Calculated properties

According to rev-vdW-DF2, an ordered monolayer of the alkyne C14H26 (R-C≡CH → RCC* + ½ H2, R = dodecyl) on pristine Cu(100) (areal density 4.51 nm⁻², 2-molecule supercell) (remark: not checked against measurements) has a grafting energy per molecule from the vapour onto the ungrafted surface (favourable when negative) of -1.96 eV, an areal reaction energy ΔE/A (uncoated surface and gas as reference, ΔE < 0 favorable) of -8.8 eV/nm² and a surface work function prior to functionalisation of 4.81 eV.